DFT results

Compound  Case  Method  Remark  Result
vacant Si site near the boundary between HfO2 and a Si(001) substrate  8.5 Å into the Si from interface 2, the lower (001) face of Si against HfO2, at a site bonded to 4 Si  HSE06  one site in one model; one charge is only metastable; a nearby site is lower; a lower state of another sort isn't counted; this method missed its lab check  ε_vert(+2→+1) − E_V(Si) -0.01 eV; reorganization energy in the final charge state, q = +2 → +1 0.22 eV; ε_vert(+1→+2) − E_V(Si) -0.41 eV; reorganization energy in the final charge state, q = +1 → +2 0.19 eV; mass-weighted atomic displacement on charge capture or emission, ΔQ (+2/+1) 4.6 amu^½ Å
a Si vacancy near the interface of Al2O3 on Si(001)  8.6 Å into the Si from interface 2, the lower (001) face of Si against Al2O3, at a site bonded to 4 Si  HSE06  one site in one model; a broken-symmetry spin state; this method missed its lab check  ε_vert(0→-1) − E_V(Si) 0.93 eV; reorganization energy in the final charge state, q = 0 → -1 0.24 eV; ε_vert(-1→0) − E_V(Si) 0.46 eV; reorganization energy in the final charge state, q = -1 → 0 0.23 eV; mass-weighted atomic displacement on charge capture or emission, ΔQ (0/-1) 2.5 amu^½ Å